{"compound": "Bi3SbSeS2Te3", "space_group": "Cm, #8", "method": "r²SCAN+D3(BJ)", "remark": "doubtful: it includes the strain energy of another functional's geometry", "mixing energy relative to Bi3SbS3Te3 and Bi3SbSe3Te3 in the Cm structure [meV atom⁻¹]": -3.723}